Calculated properties

monoclinic MnMg$_3$O$_4$ in C2/m, uniaxially strained by +0.75% along [001] by GGA-PBEsol → volume 9.7 Å³ per atom